First-principles data

Calculations on PbUTaS6 in P-31c with r2SCAN+rVV10 yield a field gradient Vzz (S) of 3.92 ×10²¹ V/m², a field gradient's asymmetry (S) of 0.18, a quadrupole coupling size (S) of 6.58 MHz and a highest NQR line (S) of 3.31 MHz. With r2SCAN+rVV10, we obtain for Rb2SnBr2Cl4 in I4/mmm a field gradient Vzz (Rb) of 0.48 ×10²¹ V/m², a field gradient's asymmetry (Rb) of 0.00, a quadrupole coupling size (Rb) of 1.56 MHz, a highest NQR line (Rb) of 0.782 MHz, a field gradient Vzz (Sn) of -0.62 ×10²¹ V/m² and a field gradient's asymmetry (Sn) of 0.00. With r2SCAN+U, we obtain for Gd₂MgCrO₆ in P-1, No. 2 a field gradient Vzz (Gd) of -16.2 ×10²¹ V/m², a field gradient's asymmetry (Gd) of 0.52, a quadrupole coupling size (Gd) of 499 MHz, a highest NQR line (Gd) of 260 MHz, a field gradient Vzz (Mg) of 0.71 ×10²¹ V/m² and a field gradient's asymmetry (Mg) of 0.87. Calculations on Ca₃Ag₂Zn in P4/mmm, No. 123 with DFT (r2SCAN) yield a field gradient Vzz (Ag) of -1.98 ×10²¹ V/m², a field gradient's asymmetry (Ag) of 0.00, a field gradient Vzz (Zn) of 0.74 ×10²¹ V/m², a field gradient's asymmetry (Zn) of 0.00, a quadrupole coupling size (Zn) of 2.18 MHz and a highest NQR line (Zn) of 0.654 MHz. Calculations on SrAcAl₃O₇ in Cmm2, No. 35 with DFT (r2SCAN) yield a field gradient Vzz (Sr) of -6.97 ×10²¹ V/m², a field gradient's asymmetry (Sr) of 0.33, a quadrupole coupling size (Sr) of 51.4 MHz, a highest NQR line (Sr) of 8.49 MHz, a field gradient Vzz (Ac) of -38.2 ×10²¹ V/m² and a field gradient's asymmetry (Ac) of 0.28. Calculations on SrIn₂Si₂O₈ in P2₁/c, No. 14 with DFT (r2SCAN) yield a field gradient Vzz (Sr) of 4.99 ×10²¹ V/m², a field gradient's asymmetry (Sr) of 0.75, a quadrupole coupling size (Sr) of 36.8 MHz and a highest NQR line (Sr) of 5.84 MHz. Calculations on MnCu4In in P63mc with DFT (r2SCAN) yield a field gradient Vzz (Mn) of -1.04 ×10²¹ V/m², a field gradient's asymmetry (Mn) of 0.00, a quadrupole coupling size (Mn) of 8.33 MHz, a highest NQR line (Mn) of 2.50 MHz, a field gradient Vzz (In) of -2.74 ×10²¹ V/m² and a field gradient's asymmetry (In) of 0.00. With DFT (r2SCAN), we obtain for Sc₄NiIr₂ in R-3m, No. 166 a field gradient Vzz (Ni) of -0.49 ×10²¹ V/m², a field gradient's asymmetry (Ni) of 0.00, a quadrupole coupling size (Ni) of 1.92 MHz and a highest NQR line (Ni) of 0.961 MHz. With DFT (r2SCAN), we obtain for SrRu₃Sn₆ in Cmcm, No. 63 a field gradient Vzz (Sr) of -2.52 ×10²¹ V/m², a field gradient's asymmetry (Sr) of 0.57, a quadrupole coupling size (Sr) of 18.5 MHz and a highest NQR line (Sr) of 3.01 MHz. Calculations on VWCr2 in P4/mmm with DFT (r2SCAN) yield a field gradient Vzz (V) of 0.27 ×10²¹ V/m², a field gradient's asymmetry (V) of 0.00, a quadrupole coupling size (V) of 0.338 MHz, a highest NQR line (V) of 0.072 MHz, a field gradient Vzz (W) of -2.48 ×10²¹ V/m² and a field gradient's asymmetry (W) of 0.00. With DFT (r2SCAN), we obtain for ordered MnRh₂Ga₀.₅Al₀.₅ in P4/mmm, No. 123 a field gradient Vzz (Rh) of 0.52 ×10²¹ V/m², a field gradient's asymmetry (Rh) of 0.57, a field gradient Vzz (Ga) of 0.40 ×10²¹ V/m², a field gradient's asymmetry (Ga) of 0.18, a quadrupole coupling size (Ga) of 1.66 MHz and a highest NQR line (Ga) of 0.835 MHz. With DFT (r2SCAN), we obtain for Sc2FeRuRh4B2 in P4/mbm a field gradient Vzz (Sc) of -2.25 ×10²¹ V/m², a field gradient's asymmetry (Sc) of 0.84, a quadrupole coupling size (Sc) of 12.0 MHz, a highest NQR line (Sc) of 2.37 MHz, a field gradient Vzz (Fe) of -1.54 ×10²¹ V/m² and a field gradient's asymmetry (Fe) of 0.00. With DFT (r2SCAN), we obtain for Mg₄NiAu₂ in R-3m, No. 166 a field gradient Vzz (Ni) of 0.35 ×10²¹ V/m², a field gradient's asymmetry (Ni) of 0.00, a quadrupole coupling size (Ni) of 1.35 MHz and a highest NQR line (Ni) of 0.677 MHz. With r2SCAN+U, we obtain for trirutile MnSb₂O₆ a field gradient Vzz (Mn) of 2.42 ×10²¹ V/m², a field gradient's asymmetry (Mn) of 0.55, a quadrupole coupling size (Mn) of 19.3 MHz, a highest NQR line (Mn) of 5.51 MHz, a field gradient Vzz (Sb) of -3.73 ×10²¹ V/m² and a field gradient's asymmetry (Sb) of 0.23. Calculations on Rb2UI2Cl4 in I4/mmm with r2SCAN+U yield a field gradient Vzz (Rb) of 1.60 ×10²¹ V/m², a field gradient's asymmetry (Rb) of 0.00, a quadrupole coupling size (Rb) of 5.17 MHz, a highest NQR line (Rb) of 2.59 MHz, a field gradient Vzz (I) of 8.79 ×10²¹ V/m² and a field gradient's asymmetry (I) of 0.00. Calculations on LaY2SnC in P4/mmm with DFT (r2SCAN) yield a field gradient Vzz (Sn) of 7.13 ×10²¹ V/m², a field gradient's asymmetry (Sn) of 0.00, a field gradient Vzz (C) of -0.42 ×10²¹ V/m² and a field gradient's asymmetry (C) of 0.00. Calculations on Ba2Ti3S8 in C2/m with r2SCAN+rVV10 yield a field gradient Vzz (Ba) of -13.8 ×10²¹ V/m², a field gradient's asymmetry (Ba) of 0.24, a quadrupole coupling size (Ba) of 79.0 MHz and a highest NQR line (Ba) of 39.9 MHz. With r2SCAN+rVV10, we obtain for BaAgSb in P-6m2, No. 187 a field gradient Vzz (Ba) of -4.16 ×10²¹ V/m², a field gradient's asymmetry (Ba) of 0.00, a quadrupole coupling size (Ba) of 23.8 MHz, a highest NQR line (Ba) of 11.9 MHz, a field gradient Vzz (Ag) of 19.1 ×10²¹ V/m² and a field gradient's asymmetry (Ag) of 0.00. Calculations on Ag₂HgGeTe₂S₂ in C2, No. 5 with r2SCAN+rVV10 yield a field gradient Vzz (Te) of -40.7 ×10²¹ V/m², a field gradient's asymmetry (Te) of 0.98, a field gradient Vzz (S) of 12.2 ×10²¹ V/m², a field gradient's asymmetry (S) of 0.61, a quadrupole coupling size (S) of 20.5 MHz and a highest NQR line (S) of 10.8 MHz. Calculations on TiFe₁₂ in I4/mmm, No. 139 with DFT (r2SCAN) yield a field gradient Vzz (Ti) of -1.84 ×10²¹ V/m², a field gradient's asymmetry (Ti) of 0.00, a quadrupole coupling size (Ti) of 11.0 MHz and a highest NQR line (Ti) of 2.35 MHz. With DFT (r2SCAN), we obtain for ZrNi₉In₂ in R-3m, No. 166 a field gradient Vzz (Zr) of 8.47 ×10²¹ V/m², a field gradient's asymmetry (Zr) of 0.00, a quadrupole coupling size (Zr) of 36.0 MHz, a highest NQR line (Zr) of 10.8 MHz, a field gradient Vzz (In) of 1.33 ×10²¹ V/m² and a field gradient's asymmetry (In) of 0.00. Calculations on La₂YTe₄ in I-42d, No. 122 with r2SCAN+rVV10 yield a field gradient Vzz (Te) of 5.04 ×10²¹ V/m² and a field gradient's asymmetry (Te) of 0.69. Calculations on V₁₂Al₃As in Pmmm, No. 47 with DFT (r2SCAN) yield a field gradient Vzz (As) of -1.26 ×10²¹ V/m², a field gradient's asymmetry (As) of 0.03, a quadrupole coupling size (As) of 9.49 MHz and a highest NQR line (As) of 4.75 MHz. With DFT (r2SCAN), we obtain for Pb₂(SO₄)F₂ in C2/c, No. 15 a field gradient Vzz (F) of 0.97 ×10²¹ V/m² and a field gradient's asymmetry (F) of 0.65. Calculations on BiCu₂GaSe₄ in I-42m, No. 121 with r2SCAN+rVV10 yield a field gradient Vzz (Bi) of 12.7 ×10²¹ V/m², a field gradient's asymmetry (Bi) of 0.00, a quadrupole coupling size (Bi) of 129 MHz, a highest NQR line (Bi) of 21.6 MHz, a field gradient Vzz (Cu) of 0.25 ×10²¹ V/m² and a field gradient's asymmetry (Cu) of 0.00. With DFT (r2SCAN), we obtain for Ba₃Rh₇Zn₂ in R-3m, No. 166 a field gradient Vzz (Zn) of -8.17 ×10²¹ V/m², a field gradient's asymmetry (Zn) of 0.00, a quadrupole coupling size (Zn) of 24.1 MHz and a highest NQR line (Zn) of 7.23 MHz. Calculations on CuAuIn2S4 in Fmm2 with DFT (r2SCAN) yield a field gradient Vzz (Cu) of 4.50 ×10²¹ V/m², a field gradient's asymmetry (Cu) of 0.49, a quadrupole coupling size (Cu) of 23.9 MHz, a highest NQR line (Cu) of 12.4 MHz, a field gradient Vzz (In) of -5.51 ×10²¹ V/m² and a field gradient's asymmetry (In) of 0.76. Calculations on ScPaCl₆ in C2/m, No. 12 with r2SCAN+rVV10 yield a field gradient Vzz (Sc) of 4.03 ×10²¹ V/m², a field gradient's asymmetry (Sc) of 0.24, a quadrupole coupling size (Sc) of 21.5 MHz and a highest NQR line (Sc) of 4.57 MHz. With r2SCAN+U, we obtain for LaCrRuO₆ in P-1, No. 2 a field gradient Vzz (Cr) of -6.88 ×10²¹ V/m², a field gradient's asymmetry (Cr) of 0.11, a quadrupole coupling size (Cr) of 24.9 MHz, a highest NQR line (Cr) of 12.5 MHz, a field gradient Vzz (Ru) of 6.36 ×10²¹ V/m² and a field gradient's asymmetry (Ru) of 0.28. Calculations on FeCl₆ in P-1, No. 2 with r2SCAN+U+rVV10 yield a field gradient Vzz (Fe) of -3.74 ×10²¹ V/m² and a field gradient's asymmetry (Fe) of 0.56. Calculations on BaPdAl₄ in Pmma, No. 51 with DFT (r2SCAN) yield a field gradient Vzz (Ba) of -5.74 ×10²¹ V/m², a field gradient's asymmetry (Ba) of 0.82, a quadrupole coupling size (Ba) of 32.8 MHz, a highest NQR line (Ba) of 18.1 MHz, a field gradient Vzz (Pd) of -3.53 ×10²¹ V/m² and a field gradient's asymmetry (Pd) of 0.85. Calculations on Nb₂NiB₃ in Fmmm, No. 69 with DFT (r2SCAN) yield a field gradient Vzz (Ni) of -2.24 ×10²¹ V/m², a field gradient's asymmetry (Ni) of 0.98, a quadrupole coupling size (Ni) of 8.77 MHz and a highest NQR line (Ni) of 5.04 MHz.